Relaxed structures from a DFT study of SiMe3(NHSiMe3) adsorbed on bare Pd(111)

They can include metastable forms and reference structures, such as a clean host or a free molecule. Learned potentials proposed many of the starting structures, and made any amorphous part.

A slab (C6H19NPd64Si2), relaxed in r2SCAN+rVV10 with the first 32 atoms held:
92
Lattice="11.0037 0 0 -5.5019 9.5295 0 0 0 31" pbc="T T F"
Pd 0 1.589 5
Pd 2.751 1.589 5
Pd 5.503 1.589 5
Pd 8.254 1.589 5
Pd -1.375 3.971 5
Pd 1.375 3.971 5
Pd 4.127 3.971 5
Pd 6.878 3.971 5
Pd -2.751 6.354 5
Pd 0 6.354 5
Pd 2.751 6.354 5
Pd 5.503 6.354 5
Pd -4.127 8.736 5
Pd -1.375 8.736 5
Pd 1.375 8.736 5
Pd 4.127 8.736 5
Pd 1.375 0.794 7.246
Pd 4.127 0.794 7.246
Pd 6.878 0.794 7.246
Pd 9.629 0.794 7.246
Pd 0 3.177 7.246
Pd 2.751 3.177 7.246
Pd 5.503 3.177 7.246
Pd 8.254 3.177 7.246
Pd -1.375 5.559 7.246
Pd 1.375 5.559 7.246
Pd 4.127 5.559 7.246
Pd 6.878 5.559 7.246
Pd -2.751 7.942 7.246
Pd 0 7.942 7.246
Pd 2.751 7.942 7.246
Pd 5.503 7.942 7.246
Pd -1.372 2.381 9.48
Pd 1.377 2.385 9.477
Pd 4.132 2.379 9.477
Pd 6.883 2.38 9.479
Pd -2.746 4.763 9.477
Pd 0.006 4.768 9.493
Pd 2.752 4.762 9.481
Pd 5.507 4.763 9.478
Pd -4.119 7.142 9.48
Pd -1.366 7.141 9.49
Pd 1.376 7.143 9.491
Pd 4.13 7.144 9.477
Pd -5.498 9.526 9.476
Pd -2.746 9.525 9.473
Pd 0.002 9.526 9.481
Pd 2.755 9.527 9.48
Pd 0.006 1.569 11.734
Pd 2.767 1.577 11.724
Pd 5.523 1.587 11.739
Pd 8.266 1.578 11.742
Pd -1.37 3.956 11.736
Pd 1.386 3.951 11.746
Pd 4.152 3.961 11.73
Pd 6.891 3.959 11.74
Pd -2.743 6.335 11.743
Pd 5.518 6.343 11.738
Pd 2.773 6.354 11.739
Pd -4.12 8.726 11.73
Pd -1.357 8.736 11.738
Pd 1.396 8.736 11.741
Pd 4.141 8.729 11.739
Pd 0.017 6.348 11.787
H 2.054 3.962 13.694
H -2.155 8.577 13.687
H 3.34 6.658 13.94
H -2.424 5.677 13.976
H 0.77 7.497 14.22
H 0.353 3.817 14.281
C 1.389 3.991 14.59
H -0.927 9.512 14.598
C -1.737 8.783 14.697
N 0.41 6.811 14.882
C 3.287 6.352 15.002
C -2.374 5.811 15.073
H 1.706 3.146 15.208
H 4.073 5.606 15.15
H -2.551 9.255 15.254
Si 1.602 5.665 15.417
H -3.387 6.023 15.425
H -2.066 4.848 15.491
Si -1.179 7.184 15.491
H 3.531 7.236 15.596
C 1.474 5.361 17.258
C -1.19 7.444 17.346
H 0.548 4.848 17.528
H 2.3 4.712 17.562
H -2.179 7.799 17.647
H -0.46 8.199 17.645
H 1.536 6.282 17.84
H -0.984 6.534 17.909

A slab (C6H19NPd64Si2), relaxed in r2SCAN+rVV10 with the first 32 atoms held:
92
Lattice="11.0037 0 0 -5.5019 9.5295 0 0 0 31" pbc="T T F"
Pd 0 1.589 5
Pd 2.751 1.589 5
Pd 5.503 1.589 5
Pd 8.254 1.589 5
Pd -1.375 3.971 5
Pd 1.375 3.971 5
Pd 4.127 3.971 5
Pd 6.878 3.971 5
Pd -2.751 6.354 5
Pd 0 6.354 5
Pd 2.751 6.354 5
Pd 5.503 6.354 5
Pd -4.127 8.736 5
Pd -1.375 8.736 5
Pd 1.375 8.736 5
Pd 4.127 8.736 5
Pd 1.375 0.794 7.246
Pd 4.127 0.794 7.246
Pd 6.878 0.794 7.246
Pd 9.629 0.794 7.246
Pd 0 3.177 7.246
Pd 2.751 3.177 7.246
Pd 5.503 3.177 7.246
Pd 8.254 3.177 7.246
Pd -1.375 5.559 7.246
Pd 1.375 5.559 7.246
Pd 4.127 5.559 7.246
Pd 6.878 5.559 7.246
Pd -2.751 7.942 7.246
Pd 0 7.942 7.246
Pd 2.751 7.942 7.246
Pd 5.503 7.942 7.246
Pd 5.504 0.001 9.48
Pd -1.372 2.381 9.48
Pd 1.379 2.383 9.48
Pd 4.13 2.384 9.483
Pd 6.879 2.381 9.482
Pd -2.748 4.763 9.477
Pd 0.005 4.762 9.482
Pd 2.755 4.763 9.484
Pd 5.504 4.762 9.485
Pd -4.122 7.145 9.48
Pd -1.372 7.145 9.479
Pd 1.379 7.145 9.478
Pd 4.129 7.145 9.478
Pd -5.498 9.527 9.48
Pd -2.748 9.528 9.481
Pd 2.754 9.527 9.48
Pd 0.01 1.574 11.739
Pd 2.76 1.575 11.734
Pd 5.514 1.573 11.742
Pd 8.271 1.578 11.736
Pd -1.363 3.962 11.737
Pd 1.381 3.958 11.744
Pd 6.894 3.969 11.741
Pd -2.737 6.35 11.739
Pd 0.008 6.348 11.736
Pd 2.765 6.353 11.739
Pd 5.517 6.352 11.739
Pd -4.114 8.726 11.741
Pd -1.366 8.722 11.74
Pd 1.388 8.727 11.736
Pd 4.143 8.731 11.74
Pd 4.141 3.967 11.753
H 5.152 1.943 13.775
H 1.801 4.051 13.794
H 7.371 4.245 13.852
H 2.909 6.988 13.853
H 4.883 5.202 14.21
C 5.285 1.832 14.873
C 7.41 4.025 14.938
C 1.692 4.058 14.9
C 2.702 6.935 14.942
H 6.058 1.079 15.044
H 8.159 3.24 15.072
H 0.673 4.378 15.129
N 4.594 4.731 15.068
H 1.665 7.25 15.08
H 1.818 3.023 15.23
H 4.334 1.449 15.254
H 7.769 4.938 15.42
H 3.358 7.671 15.414
Si 5.726 3.517 15.57
Si 3.007 5.206 15.583
C 5.781 3.371 17.433
C 2.867 5.203 17.447
H 6.595 2.698 17.715
H 1.906 5.639 17.732
H 4.861 2.959 17.848
H 2.904 4.198 17.869
H 5.965 4.337 17.907
H 3.656 5.796 17.913

A slab (C6H19NPd64Si2), relaxed in r2SCAN+rVV10 with the first 32 atoms held:
92
Lattice="11.0037 0 0 -5.5019 9.5295 0 0 0 31" pbc="T T F"
Pd 0 1.589 5
Pd 2.751 1.589 5
Pd 5.503 1.589 5
Pd 8.254 1.589 5
Pd -1.375 3.971 5
Pd 1.375 3.971 5
Pd 4.127 3.971 5
Pd 6.878 3.971 5
Pd -2.751 6.354 5
Pd 0 6.354 5
Pd 2.751 6.354 5
Pd 5.503 6.354 5
Pd -4.127 8.736 5
Pd -1.375 8.736 5
Pd 1.375 8.736 5
Pd 4.127 8.736 5
Pd 1.375 0.794 7.246
Pd 4.127 0.794 7.246
Pd 6.878 0.794 7.246
Pd 9.629 0.794 7.246
Pd 0 3.177 7.246
Pd 2.751 3.177 7.246
Pd 5.503 3.177 7.246
Pd 8.254 3.177 7.246
Pd -1.375 5.559 7.246
Pd 1.375 5.559 7.246
Pd 4.127 5.559 7.246
Pd 6.878 5.559 7.246
Pd -2.751 7.942 7.246
Pd 0 7.942 7.246
Pd 2.751 7.942 7.246
Pd 5.503 7.942 7.246
Pd -1.371 2.382 9.478
Pd 1.376 2.386 9.475
Pd 4.131 2.38 9.473
Pd 6.885 2.381 9.478
Pd -2.746 4.764 9.478
Pd 0.006 4.773 9.505
Pd 2.754 4.764 9.477
Pd 5.508 4.765 9.477
Pd -4.12 7.144 9.476
Pd -1.363 7.141 9.496
Pd 1.367 7.14 9.5
Pd 4.128 7.146 9.477
Pd -5.498 9.528 9.477
Pd -2.745 9.524 9.473
Pd 0.005 9.528 9.474
Pd 2.754 9.527 9.48
Pd 0.007 1.573 11.735
Pd 2.766 1.578 11.72
Pd 5.524 1.59 11.731
Pd 8.27 1.583 11.742
Pd -1.373 3.956 11.741
Pd 1.388 3.954 11.739
Pd 4.155 3.965 11.723
Pd 6.891 3.96 11.74
Pd -2.746 6.338 11.735
Pd 5.516 6.347 11.735
Pd 2.774 6.359 11.736
Pd -4.12 8.73 11.73
Pd -1.36 8.738 11.73
Pd 1.398 8.737 11.735
Pd 4.142 8.732 11.741
Pd 0.008 6.35 11.838
H 2.322 4.271 13.624
H -1.616 9.23 13.766
H -3.301 6.623 13.858
H 2.531 7.171 14.065
H 0.846 3.404 14.201
H -0.87 5.32 14.287
H 0.047 9.095 14.396
C 1.707 4.009 14.514
N -0.356 6.083 14.725
C -1.009 9.009 14.671
C -3.179 6.827 14.939
H 2.348 3.372 15.129
C 2.425 6.942 15.138
H -3.885 7.627 15.181
H 4.261 0.282 15.377
Si 1.183 5.576 15.391
Si -1.43 7.319 15.358
H 7.516 5.924 15.472
H 3.413 6.664 15.515
H 2.127 7.87 15.635
C 1.107 5.141 17.213
C -1.3 7.478 17.221
H 0.321 4.409 17.415
H 2.059 4.687 17.503
H -0.333 7.873 17.541
H -2.063 8.187 17.555
H -1.471 6.533 17.738
H 0.941 6 17.862

A slab (C6H19NPd64Si2), relaxed in rev-vdW-DF2 with the first 32 atoms held:
92
Lattice="11.0752 0 0 -5.5376 9.5914 0 0 0 31.2015" pbc="T T F"
Pd 0 1.599 5.032
Pd 2.769 1.599 5.032
Pd 5.539 1.599 5.032
Pd 8.308 1.599 5.032
Pd -1.384 3.997 5.032
Pd 1.384 3.997 5.032
Pd 4.154 3.997 5.032
Pd 6.923 3.997 5.032
Pd -2.769 6.395 5.032
Pd 0 6.395 5.032
Pd 2.769 6.395 5.032
Pd 5.539 6.395 5.032
Pd -4.154 8.793 5.032
Pd -1.384 8.793 5.032
Pd 1.384 8.793 5.032
Pd 4.154 8.793 5.032
Pd 1.384 0.799 7.293
Pd 4.154 0.799 7.293
Pd 6.923 0.799 7.293
Pd 9.692 0.799 7.293
Pd 0 3.198 7.293
Pd 2.769 3.198 7.293
Pd 5.539 3.198 7.293
Pd 8.308 3.198 7.293
Pd -1.384 5.595 7.293
Pd 1.384 5.595 7.293
Pd 4.154 5.595 7.293
Pd 6.923 5.595 7.293
Pd -2.769 7.994 7.293
Pd 0 7.994 7.293
Pd 2.769 7.994 7.293
Pd 5.539 7.994 7.293
Pd -0.002 0.003 9.539
Pd 2.768 0.004 9.539
Pd 5.537 0.004 9.538
Pd 8.304 0.006 9.541
Pd 1.383 2.402 9.54
Pd 4.153 2.401 9.539
Pd 6.921 2.403 9.544
Pd 9.688 2.4 9.539
Pd -0.001 4.798 9.54
Pd 2.767 4.799 9.541
Pd 5.537 4.798 9.546
Pd 8.303 4.798 9.542
Pd -4.154 7.195 9.54
Pd -1.387 7.195 9.539
Pd 1.383 7.197 9.539
Pd 4.151 7.197 9.537
Pd 0.007 1.601 11.81
Pd 2.769 1.602 11.809
Pd 5.535 1.599 11.811
Pd 8.314 1.601 11.817
Pd -1.376 3.999 11.805
Pd 1.389 3.998 11.814
Pd 4.152 3.998 11.814
Pd 6.923 4.001 11.828
Pd -2.761 6.399 11.813
Pd 0.008 6.396 11.809
Pd 2.769 6.395 11.811
Pd 5.535 6.399 11.81
Pd -4.15 8.8 11.805
Pd -1.381 8.795 11.806
Pd 1.388 8.789 11.807
Pd 4.156 8.795 11.807
H 5.263 1.437 14.011
H 8.317 1.99 13.964
H -2.735 6.194 13.964
H 5.281 6.784 13.998
H 5.648 4.108 14.408
C 5.373 1.324 15.116
C 8.365 1.984 15.08
C -2.698 6.217 15.081
C 5.388 6.898 15.103
N 6.242 4.108 15.247
H 5.633 0.27 15.302
H 5.657 7.951 15.284
H 8.658 0.969 15.393
H 9.169 2.683 15.363
H -1.898 5.521 15.382
H -2.404 7.236 15.379
H 4.396 6.706 15.54
H 4.383 1.525 15.555
Si 6.686 2.499 15.761
Si 6.693 5.717 15.756
C 6.767 2.382 17.635
C 6.764 5.846 17.63
H 6.912 1.329 17.924
H 6.918 6.9 17.911
H 5.839 2.738 18.105
H 7.606 2.955 18.056
H 7.595 5.269 18.061
H 5.83 5.503 18.099

A slab (C6H19NPd64Si2), relaxed in vdW-DF2 with the first 32 atoms held:
92
Lattice="11.5682 0 0 -5.7841 10.0183 0 0 0 32.5903" pbc="T T F"
Pd 0 1.671 5.256
Pd 2.892 1.671 5.256
Pd 5.785 1.671 5.256
Pd 8.677 1.671 5.256
Pd -1.446 4.175 5.256
Pd 1.445 4.175 5.256
Pd 4.339 4.175 5.256
Pd 7.231 4.175 5.256
Pd -2.892 6.68 5.256
Pd 0 6.68 5.256
Pd 2.892 6.68 5.256
Pd 5.785 6.68 5.256
Pd -4.339 9.184 5.256
Pd -1.446 9.184 5.256
Pd 1.445 9.184 5.256
Pd 4.339 9.184 5.256
Pd 1.445 0.835 7.618
Pd 4.339 0.835 7.618
Pd 7.231 0.835 7.618
Pd 10.123 0.835 7.618
Pd 0 3.34 7.618
Pd 2.892 3.34 7.618
Pd 5.785 3.34 7.618
Pd 8.677 3.34 7.618
Pd -1.446 5.844 7.618
Pd 1.445 5.844 7.618
Pd 4.339 5.844 7.618
Pd 7.231 5.844 7.618
Pd -2.892 8.349 7.618
Pd 0 8.349 7.618
Pd 2.892 8.349 7.618
Pd 5.785 8.349 7.618
Pd 0 -0.001 9.963
Pd 2.892 0 9.963
Pd 5.785 -0.001 9.96
Pd 8.676 0.002 9.963
Pd -1.446 2.503 9.96
Pd 1.446 2.505 9.963
Pd 4.339 2.505 9.962
Pd 7.231 2.505 9.965
Pd 0.001 5.009 9.962
Pd 2.893 5.009 9.963
Pd 5.785 5.009 9.967
Pd 8.675 5.008 9.962
Pd -4.337 7.512 9.964
Pd -1.446 7.512 9.962
Pd 1.446 7.514 9.961
Pd 4.338 7.514 9.961
Pd 0.014 1.665 12.332
Pd 2.897 1.665 12.333
Pd 5.786 1.661 12.327
Pd 8.691 1.664 12.332
Pd -1.431 4.169 12.323
Pd 1.457 4.169 12.337
Pd 4.342 4.168 12.336
Pd 7.233 4.169 12.341
Pd -2.879 6.673 12.331
Pd 0.014 6.673 12.333
Pd 2.898 6.672 12.334
Pd 5.785 6.676 12.332
Pd -4.329 9.182 12.331
Pd -1.438 9.176 12.329
Pd 1.456 9.172 12.329
Pd 4.347 9.179 12.332
H 8.784 2.036 14.71
H -2.804 6.271 14.732
H 5.701 1.424 14.763
H 5.69 6.849 14.786
H 6.003 4.129 15.24
C 8.821 2.04 15.811
C -2.766 6.24 15.833
C 5.818 1.308 15.852
C 5.793 6.944 15.878
H 6.101 0.266 16.034
N 6.638 4.128 16.036
H 9.141 1.044 16.134
H 9.597 2.756 16.102
H -1.987 5.521 16.107
H 6.06 7.986 16.084
H -2.449 7.23 16.18
H 4.837 1.48 16.306
H 4.81 6.75 16.317
Si 7.122 2.506 16.517
Si 7.107 5.751 16.533
C 7.223 2.357 18.402
C 7.205 5.878 18.42
H 7.403 1.313 18.677
H 7.373 6.92 18.708
H 8.039 2.949 18.823
H 8.029 5.29 18.832
H 6.294 2.676 18.883
H 6.281 5.541 18.896
